Relaxed structures from a DFT study of interstitial N at the C core of the Lomer edge dislocation in SiC (F-43m)

They can include metastable forms and reference structures, such as a clean host or a free molecule. Learned potentials proposed many of the starting structures, and made any amorphous part.

The defect in the dipole's cell (C280NSi280, charge -3), relaxed in r2SCAN:
561
Lattice="15.3561 -15.482 -1.5404 15.3562 15.482 1.5401 0 0 12.3218" pbc="T T T"
Si 15.336 -13.805 0
C 16.985 -12.717 0
C 13.945 -12.629 0
Si 15.753 -9.392 0
Si 18.829 -9.443 0
Si 12.74 -9.318 0
Si 9.727 -9.212 0
C 20.425 -8.362 -0.002
C 14.276 -8.265 0
C 17.313 -8.307 0
C 8.184 -8.199 0
C 11.268 -8.21 0
Si 6.648 -5.164 0
Si 9.725 -5.163 0
Si 12.732 -5.072 0
Si 15.724 -4.99 0
Si 18.8 -4.959 -0.003
Si 21.926 -4.92 -0.015
Si 25.086 -4.876 0.013
C 8.186 -4.179 0
C 5.179 -4.06 0
C 11.193 -4.06 0
C 14.158 -3.909 0
C 17.2 -3.868 0.001
C 20.303 -3.814 -0.002
C 23.464 -3.763 -0.01
C 26.744 -3.789 0.007
Si 7.044 -1.038 0
Si 9.34 -1.037 -0.001
Si 4.19 -0.673 0
Si 12.197 -0.672 0
Si 1.146 -0.573 0
Si 15.241 -0.577 0
Si 18.339 -0.514 0.002
Si 28.766 -0.488 -0.005
Si 21.544 -0.393 0.018
Si 25.647 -0.288 -0.014
C 15.098 -14.889 1.542
Si 14.089 -11.551 1.544
Si 17.134 -11.626 1.541
C 18.764 -10.561 1.542
C 15.675 -10.482 1.542
C 12.683 -10.37 1.541
Si 8.185 -7.187 1.54
Si 11.271 -7.189 1.54
Si 14.286 -7.198 1.541
Si 17.321 -7.198 1.542
Si 20.421 -7.217 1.541
Si 23.528 -7.213 1.54
C 6.638 -6.179 1.54
C 9.731 -6.179 1.54
C 12.774 -6.121 1.54
C 15.781 -6.087 1.541
C 18.853 -6.086 1.542
C 21.961 -6.061 1.541
Si 8.19 -3.175 1.54
Si 5.256 -3.017 1.54
Si 11.124 -3.017 1.54
Si 14.03 -2.824 1.541
Si 17.058 -2.767 1.542
Si 20.143 -2.69 1.542
Si 23.234 -2.642 1.54
Si 26.945 -2.647 1.54
C 6.776 -2.049 1.54
C 9.603 -2.05 1.54
C 3.943 -1.756 1.54
C 12.438 -1.757 1.54
C 15.441 -1.669 1.54
C 18.496 -1.617 1.541
C 28.606 -1.583 1.54
C 21.591 -1.532 1.541
N 24.289 -1.385 1.538
C 25.72 -1.272 1.54
Si 6.248 1.441 1.54
Si 10.144 1.435 1.539
Si 3.064 1.605 1.54
Si 13.326 1.595 1.539
Si 16.412 1.654 1.54
Si 19.434 1.744 1.541
Si 27.688 1.79 1.54
Si 22.267 2.062 1.541
Si 24.847 2.086 1.54
C 8.183 2.411 1.539
C 4.789 2.656 1.541
C 11.591 2.659 1.538
C 14.756 2.761 1.539
C 17.809 2.828 1.54
C 20.706 3.033 1.541
C 26.399 3.058 1.54
C 23.545 3.318 1.541
Si 6.62 5.946 1.539
Si 9.748 5.947 1.539
Si 12.895 6.041 1.538
Si 15.977 6.081 1.539
Si 18.99 6.154 1.54
Si 21.999 6.267 1.541
C 8.181 7.107 1.539
C 11.293 7.132 1.539
C 14.413 7.179 1.539
C 17.452 7.215 1.54
C 20.458 7.271 1.54
Si 18.996 10.408 1.54
Si 12.9 10.535 1.54
Si 15.997 10.494 1.54
C 14.52 11.627 1.542
C 17.57 11.576 1.54
Si 15.331 -13.806 3.083
C 16.982 -12.718 3.082
C 13.942 -12.626 3.092
Si 15.752 -9.392 3.083
Si 18.829 -9.443 3.083
Si 12.739 -9.317 3.082
Si 9.726 -9.211 3.081
C 20.424 -8.362 3.084
C 14.276 -8.264 3.082
C 17.313 -8.307 3.083
C 8.184 -8.198 3.081
C 11.267 -8.209 3.081
Si 6.648 -5.164 3.081
Si 9.725 -5.163 3.08
Si 12.732 -5.071 3.081
Si 15.724 -4.989 3.082
Si 18.8 -4.958 3.086
Si 21.926 -4.919 3.097
Si 25.086 -4.875 3.067
C 8.186 -4.179 3.08
C 5.179 -4.06 3.08
C 11.193 -4.06 3.08
C 14.157 -3.909 3.081
C 17.2 -3.867 3.082
C 20.303 -3.814 3.085
C 23.463 -3.762 3.091
C 26.743 -3.789 3.072
Si 7.043 -1.038 3.08
Si 9.34 -1.037 3.08
Si 4.19 -0.672 3.08
Si 12.197 -0.672 3.08
Si 1.146 -0.573 3.08
Si 15.241 -0.577 3.081
Si 18.338 -0.514 3.081
Si 28.767 -0.488 3.085
Si 21.543 -0.392 3.065
Si 25.649 -0.287 3.095
C 5.906 0.379 3.081
C 10.48 0.377 3.079
C 2.815 0.521 3.081
C 13.576 0.516 3.079
C 16.66 0.575 3.081
C 19.755 0.667 3.081
C 27.407 0.744 3.111
C 22.744 1.045 3.079
C 24.396 1.084 3.082
Si 8.186 3.582 3.08
Si 4.913 3.764 3.082
Si 11.462 3.766 3.079
Si 14.6 3.853 3.079
Si 17.651 3.914 3.08
Si 20.608 4.086 3.079
Si 26.484 4.102 3.082
Si 23.543 4.279 3.08
C 6.596 4.783 3.081
C 9.775 4.784 3.079
C 12.966 4.925 3.079
C 16.063 4.993 3.08
C 19.053 5.101 3.08
C 22.011 5.264 3.081
C 25.073 5.268 3.081
Si 11.283 8.281 3.08
Si 14.398 8.29 3.079
Si 17.44 8.283 3.08
Si 20.456 8.291 3.081
C 9.729 9.439 3.08
C 12.859 9.407 3.08
C 15.942 9.4 3.08
C 18.952 9.362 3.08
Si 14.673 12.736 3.08
Si 17.706 12.663 3.08
C 16.299 13.821 3.08
C 15.075 -14.898 4.62
Si 14.087 -11.551 4.627
Si 17.131 -11.627 4.623
C 18.763 -10.562 4.624
C 15.673 -10.481 4.625
C 12.681 -10.368 4.624
Si 8.185 -7.186 4.621
Si 11.271 -7.188 4.621
Si 14.288 -7.196 4.622
Si 17.323 -7.196 4.624
Si 20.424 -7.218 4.629
Si 23.533 -7.21 4.622
C 6.638 -6.178 4.621
C 9.731 -6.178 4.621
C 12.775 -6.12 4.621
C 15.784 -6.086 4.623
C 18.857 -6.085 4.626
C 21.964 -6.063 4.634
Si 8.189 -3.174 4.62
Si 5.252 -3.016 4.621
Si 11.128 -3.016 4.62
Si 14.042 -2.824 4.621
Si 17.092 -2.765 4.621
Si 20.244 -2.681 4.617
Si 26.826 -2.657 4.606
Si 23.528 -2.539 4.582
C 6.773 -2.05 4.62
C 9.604 -2.05 4.62
C 3.934 -1.757 4.62
C 12.445 -1.758 4.62
C 15.461 -1.671 4.621
C 18.551 -1.616 4.62
C 28.537 -1.6 4.616
C 21.76 -1.491 4.615
C 25.327 -1.468 4.597
Si 6.246 1.44 4.621
Si 10.144 1.435 4.62
Si 3.06 1.604 4.622
Si 13.326 1.595 4.62
Si 16.413 1.654 4.621
Si 19.433 1.744 4.618
Si 27.686 1.793 4.634
Si 22.258 2.066 4.613
Si 24.843 2.093 4.619
C 8.183 2.411 4.62
C 4.787 2.656 4.622
C 11.592 2.659 4.618
C 14.756 2.761 4.619
C 17.809 2.828 4.621
C 20.701 3.036 4.62
C 26.397 3.061 4.628
C 23.541 3.319 4.622
Si 6.62 5.946 4.622
Si 9.748 5.947 4.62
Si 12.895 6.041 4.619
Si 15.977 6.081 4.62
Si 18.99 6.154 4.62
Si 21.998 6.267 4.621
C 8.181 7.107 4.622
C 11.293 7.132 4.62
C 14.413 7.179 4.62
C 17.452 7.215 4.62
C 20.458 7.271 4.621
Si 18.996 10.408 4.621
Si 12.9 10.535 4.619
Si 15.997 10.494 4.62
C 14.519 11.626 4.618
C 17.57 11.576 4.62
Si 15.319 -13.814 6.161
C 16.974 -12.722 6.161
C 13.923 -12.643 6.161
Si 15.755 -9.389 6.162
Si 18.83 -9.443 6.164
Si 12.74 -9.314 6.161
Si 9.725 -9.208 6.161
C 20.427 -8.362 6.166
C 14.277 -8.262 6.162
C 17.316 -8.305 6.164
C 8.182 -8.197 6.161
C 11.267 -8.207 6.161
Si 6.648 -5.163 6.161
Si 9.726 -5.162 6.161
Si 12.736 -5.07 6.161
Si 15.733 -4.987 6.162
Si 18.819 -4.949 6.162
Si 21.962 -4.882 6.159
Si 25.113 -4.873 6.156
C 8.186 -4.178 6.161
C 5.178 -4.06 6.161
C 11.196 -4.06 6.161
C 14.165 -3.909 6.161
C 17.215 -3.864 6.162
C 20.337 -3.797 6.162
C 26.746 -3.784 6.156
C 23.541 -3.689 6.152
Si 7.042 -1.038 6.161
Si 9.34 -1.037 6.16
Si 4.182 -0.674 6.161
Si 12.2 -0.673 6.16
Si 1.129 -0.577 6.16
Si 15.249 -0.579 6.161
Si 18.351 -0.517 6.161
Si 28.735 -0.508 6.158
Si 21.548 -0.374 6.156
Si 25.537 -0.369 6.15
C 5.902 0.378 6.161
C 10.482 0.376 6.159
C 2.805 0.518 6.161
C 13.58 0.514 6.159
C 16.668 0.573 6.16
C 19.763 0.666 6.16
C 27.339 0.688 6.161
C 22.729 1.061 6.16
C 24.368 1.07 6.159
Si 8.186 3.582 6.161
Si 4.912 3.763 6.163
Si 11.463 3.765 6.159
Si 14.6 3.853 6.16
Si 17.65 3.913 6.16
Si 20.606 4.087 6.16
Si 26.481 4.105 6.164
Si 23.54 4.28 6.161
C 6.596 4.783 6.162
C 9.776 4.784 6.16
C 12.966 4.925 6.159
C 16.063 4.993 6.16
C 19.052 5.102 6.161
C 22.01 5.264 6.162
C 25.07 5.269 6.163
Si 11.285 8.284 6.159
Si 14.399 8.29 6.16
Si 17.44 8.283 6.161
Si 20.455 8.291 6.161
C 9.734 9.449 6.158
C 12.861 9.409 6.161
C 15.942 9.4 6.161
C 18.952 9.362 6.161
Si 14.635 12.729 6.158
Si 17.692 12.663 6.16
C 16.274 13.817 6.159
C 15.075 -14.898 7.702
Si 14.086 -11.551 7.696
Si 17.13 -11.628 7.7
C 18.762 -10.564 7.701
C 15.673 -10.482 7.698
C 12.681 -10.368 7.698
Si 8.185 -7.186 7.702
Si 11.273 -7.187 7.701
Si 14.29 -7.195 7.702
Si 17.329 -7.193 7.702
Si 20.434 -7.207 7.702
Si 23.54 -7.206 7.701
C 6.638 -6.178 7.702
C 9.732 -6.178 7.701
C 12.777 -6.119 7.701
C 15.789 -6.084 7.702
C 18.867 -6.078 7.702
C 21.987 -6.038 7.702
Si 8.189 -3.174 7.701
Si 5.251 -3.016 7.701
Si 11.129 -3.016 7.701
Si 14.045 -2.824 7.702
Si 17.097 -2.765 7.703
Si 20.253 -2.676 7.703
Si 26.827 -2.665 7.701
Si 23.537 -2.545 7.702
C 6.772 -2.05 7.701
C 9.605 -2.05 7.701
C 3.932 -1.757 7.701
C 12.447 -1.759 7.701
C 15.465 -1.671 7.701
C 18.557 -1.616 7.702
C 28.531 -1.605 7.701
C 21.767 -1.485 7.702
C 25.319 -1.476 7.701
Si 6.243 1.439 7.701
Si 10.146 1.434 7.7
Si 3.054 1.602 7.702
Si 13.328 1.594 7.7
Si 16.415 1.652 7.701
Si 19.435 1.743 7.702
Si 27.654 1.764 7.701
Si 22.254 2.073 7.702
Si 24.835 2.082 7.701
C 8.183 2.41 7.7
C 4.783 2.655 7.702
C 11.593 2.658 7.699
C 14.758 2.76 7.699
C 17.81 2.827 7.701
C 20.699 3.039 7.702
C 26.388 3.053 7.701
C 23.541 3.317 7.702
Si 6.622 5.947 7.703
Si 9.75 5.947 7.701
Si 12.896 6.041 7.7
Si 15.977 6.082 7.7
Si 18.99 6.154 7.702
Si 21.998 6.268 7.702
C 8.185 7.109 7.702
C 11.294 7.133 7.7
C 14.413 7.18 7.7
C 17.452 7.215 7.701
C 20.457 7.271 7.702
Si 18.994 10.409 7.701
Si 12.904 10.539 7.699
Si 15.996 10.495 7.7
C 14.516 11.627 7.699
C 17.567 11.577 7.701
Si 15.33 -13.807 9.239
C 16.981 -12.719 9.24
C 13.942 -12.627 9.23
Si 15.753 -9.392 9.239
Si 18.83 -9.443 9.239
Si 12.74 -9.317 9.24
Si 9.727 -9.211 9.241
C 20.427 -8.362 9.237
C 14.277 -8.264 9.24
C 17.315 -8.307 9.24
C 8.184 -8.198 9.241
C 11.268 -8.209 9.241
Si 6.648 -5.163 9.242
Si 9.726 -5.162 9.241
Si 12.736 -5.07 9.242
Si 15.733 -4.987 9.242
Si 18.819 -4.949 9.243
Si 21.963 -4.882 9.245
Si 25.113 -4.873 9.246
C 8.187 -4.178 9.241
C 5.178 -4.059 9.242
C 11.196 -4.06 9.241
C 14.165 -3.909 9.242
C 17.215 -3.865 9.243
C 20.337 -3.797 9.243
C 26.747 -3.784 9.246
Si 7.042 -1.038 9.241
Si 9.34 -1.037 9.241
Si 4.183 -0.674 9.241
Si 12.2 -0.673 9.241
Si 1.129 -0.577 9.242
Si 15.249 -0.579 9.242
Si 18.351 -0.517 9.244
Si 28.735 -0.508 9.243
Si 21.548 -0.374 9.248
C 5.902 0.378 9.242
C 10.482 0.376 9.24
C 2.805 0.518 9.242
C 13.58 0.514 9.24
C 16.668 0.573 9.241
C 19.763 0.666 9.243
C 27.339 0.688 9.241
C 22.729 1.061 9.244
C 24.368 1.07 9.244
Si 8.187 3.582 9.24
Si 4.912 3.763 9.242
Si 11.463 3.765 9.239
Si 14.6 3.852 9.24
Si 17.651 3.913 9.241
Si 20.606 4.088 9.244
Si 26.481 4.105 9.238
Si 23.54 4.28 9.242
C 6.597 4.782 9.241
C 9.777 4.784 9.24
C 12.966 4.925 9.239
C 16.063 4.993 9.24
C 19.052 5.102 9.242
C 22.01 5.264 9.241
C 25.07 5.269 9.24
Si 11.288 8.283 9.241
Si 14.399 8.291 9.24
Si 17.439 8.284 9.241
Si 20.455 8.291 9.242
C 12.861 9.412 9.241
C 15.942 9.401 9.241
C 18.952 9.362 9.242
C 9.74 9.451 9.241
Si 14.633 12.728 9.241
Si 17.69 12.663 9.241
C 16.27 13.816 9.241
C 23.542 -3.689 9.251
Si 25.537 -0.369 9.252
C 15.098 -14.889 10.78
Si 14.089 -11.551 10.778
Si 17.134 -11.626 10.78
C 18.765 -10.562 10.781
C 15.675 -10.482 10.78
C 12.683 -10.37 10.78
Si 8.185 -7.187 10.782
Si 11.272 -7.189 10.781
Si 14.288 -7.197 10.781
Si 17.323 -7.197 10.78
Si 20.424 -7.218 10.775
Si 23.534 -7.21 10.78
C 6.639 -6.179 10.782
C 9.732 -6.179 10.781
C 12.775 -6.121 10.781
C 15.784 -6.086 10.781
C 18.857 -6.086 10.778
C 21.964 -6.063 10.77
Si 8.189 -3.174 10.781
Si 5.252 -3.016 10.782
Si 11.128 -3.016 10.781
Si 14.042 -2.824 10.782
Si 17.092 -2.766 10.784
Si 20.245 -2.681 10.789
Si 26.827 -2.657 10.795
Si 23.529 -2.539 10.822
C 6.773 -2.05 10.781
C 9.604 -2.05 10.781
C 3.934 -1.757 10.782
C 12.445 -1.758 10.781
C 15.461 -1.671 10.782
C 18.551 -1.616 10.784
C 28.537 -1.6 10.786
C 21.761 -1.491 10.79
C 25.327 -1.468 10.805
Si 6.246 1.44 10.781
Si 10.145 1.435 10.78
Si 3.06 1.603 10.781
Si 13.327 1.594 10.78
Si 16.413 1.654 10.781
Si 19.433 1.744 10.786
Si 27.686 1.793 10.768
Si 22.258 2.066 10.791
Si 24.843 2.093 10.783
C 8.184 2.41 10.78
C 4.787 2.655 10.782
C 11.592 2.658 10.779
C 14.756 2.76 10.78
C 17.809 2.828 10.781
C 20.701 3.036 10.784
C 26.397 3.061 10.774
C 23.541 3.319 10.781
Si 6.622 5.947 10.78
Si 9.75 5.947 10.78
Si 12.896 6.041 10.78
Si 15.977 6.081 10.78
Si 18.99 6.154 10.782
Si 21.999 6.267 10.782
C 8.185 7.109 10.78
C 11.294 7.133 10.78
C 14.413 7.179 10.78
C 17.452 7.215 10.781
C 20.458 7.271 10.782
Si 18.994 10.409 10.782
Si 12.904 10.539 10.783
Si 15.996 10.495 10.781
C 14.516 11.627 10.782
C 17.567 11.577 10.781
C 5.906 0.379 12.322
C 10.48 0.377 12.32
C 2.815 0.521 12.322
C 13.576 0.516 12.32
C 16.66 0.575 12.321
C 19.755 0.667 12.323
C 27.406 0.744 12.291
C 22.743 1.045 12.325
C 24.395 1.084 12.321
Si 8.187 3.582 12.321
Si 4.914 3.764 12.322
Si 11.463 3.765 12.32
Si 14.6 3.853 12.32
Si 17.651 3.913 12.322
Si 20.608 4.086 12.324
Si 26.484 4.102 12.32
Si 23.543 4.279 12.323
C 6.597 4.783 12.321
C 9.776 4.784 12.32
C 12.966 4.925 12.32
C 16.063 4.993 12.321
C 19.053 5.101 12.323
C 22.011 5.264 12.322
C 25.073 5.268 12.321
Si 11.285 8.283 12.322
Si 14.399 8.29 12.32
Si 17.44 8.283 12.321
Si 20.456 8.291 12.322
C 9.734 9.449 12.325
C 12.862 9.409 12.321
C 15.942 9.4 12.321
C 18.952 9.362 12.322
Si 14.635 12.729 12.324
Si 17.693 12.663 12.322
C 16.274 13.817 12.323
